Computed values

When Rb2CsKAg4S4 [C2/m] (+1% biaxial strain in the (100) plane) is calculated with DFT-PBEsol, the lowest q = 0 optical phonon frequency ν_opt (minus sign if imaginary) is 45.71 1/cm. When ReB2 [P63/mmc] is calculated with DFT-PBEsol, the electronic DOS in a window of about ±0.4 eV centered on the Fermi energy is 0.362 states/eV per atom.